First-principles data

PbSn4SeTe4 in I4mm, (100) surface, 6.8 Å film | DFT-PBE | average nearest-neighbor distance ⟨dNN⟩: 2.872 angstrom | slab thickness between the outermost nuclei: 4.598 angstrom | smallest interatomic separation: 2.564 angstrom
trigonal Au2Cu (0001) in P-3m1, 6.6 Å thick layer | DFT-PBEsol | average nearest-neighbor distance ⟨dNN⟩: 2.660 angstrom | slab thickness between the outermost nuclei: 4.184 angstrom | smallest interatomic separation: 2.660 angstrom
MnP-type PtSi (010), 3.6 Å thick layer | DFT-PBE | average nearest-neighbor distance ⟨dNN⟩: 2.442 angstrom | slab thickness between the outermost nuclei: 2.624 angstrom | smallest interatomic separation: 2.442 angstrom
tetragonal CuFeMgMo (110) in P4mm, 5.6 Å thick layer | DFT-PBEsol | average nearest-neighbor distance ⟨dNN⟩: 2.520 angstrom | slab thickness between the outermost nuclei: 4.505 angstrom | smallest interatomic separation: 2.346 angstrom